r2SCAN+rVV10 gives β-TeO$_3$ a density ρ of 6.42 g cm⁻³, an energy relative to competing phases of -74 meV/atom and a cohesive energy (E$_{coh}$) of 3.78 eV atom⁻¹. When TeO3 (R-3c) is measured, the density is 5.07 g/cm³.